According to LAK on r2SCAN geometries, an In atom (bonded to 5 O; 2.80 Å from the defect) at an O vacancy holding one H (charge -1; as H on metal; the missing O was bonded to 2 In and 1 Ga; nearest metals Zn at 1.5 Å, In at 1.9 Å, Zn at 2.1 Å, Zn at 2.6 Å and Ga at 3.0 Å) in a-InGaZnO₄ model prepared by cooling at 270 K/ps (remark: such values missed their lab check, which had only other elements; a learned potential made the glass; metals trap two of the electrons, and in HSE06 such forms are almost never as stable as charge +1; includes a lasting rearrangement of the glass) has a ¹¹⁵In NQCC (C_Q) of 185 MHz.